Computed values

| Crystal | Space group | Theory | Result |
|---|---|---|---|
| K3GdSb2O6 | P-3m1, trigonal | r2SCAN meta-GGA | effective density of states in the valence band at 300 K 1.6e+19 cm⁻³; energy separation to the next valence band of the same spin 0.70 eV; energy separation between the spin-up and spin-down valence-band maxima 0.19 eV |
| ThWB4 | Cmmm, orthorhombic | r2SCAN meta-GGA | average interband ε₂ between 800 and 2500 nm 21 |
| Sc5Sn2As | I4/mcm | r2SCAN meta-GGA | stiffness coefficient c11 135 GPa; stiffness coefficient c12 32.7 GPa; stiffness coefficient c13 64.8 GPa; stiffness coefficient c33 76.1 GPa; stiffness coefficient c44 47.4 GPa; stiffness coefficient c66 46.1 GPa |
| CrCo5Ir6 | Immm | r2SCAN meta-GGA | N(EF) including spin-orbit coupling 1.10 per eV per atom; cohesive energy with SOC 5.41 eV/atom |